When orthorhombic RbAu2PS4 (I222, no. 23) is calculated with r2SCAN+rVV10, the absolute value of eQV_zz/h at the gold nucleus is 605 MHz and the frequency of the uppermost Au NQR line is 305 MHz. When the 197Au nuclear gamma resonance (NGR) spectrum of rhombohedral AuCrO2 (R-3m, no. 166) is calculated with DFT-r2SCAN, the gold quadrupole splitting Δ is -2.02 mm/s, the electric field gradient (EFG) Vzz at gold nuclei is -19.0 ×10²¹ V/m² and the Au-site field-gradient asymmetry parameter is 0.00. We ran DFT-r2SCAN on the 193Ir Mössbauer spectrum of YbIrSb (Pnma) and found that its iridium quadrupole splitting Δ is 2.68 mm/s, its electric field gradient (EFG) Vzz at iridium nuclei is 17.3 ×10²¹ V/m² and its Ir-site field-gradient asymmetry parameter is 0.13. When ScHfCo (C2/m) is calculated with DFT-r2SCAN, the Curie-Weiss temperature θCW is 186 K.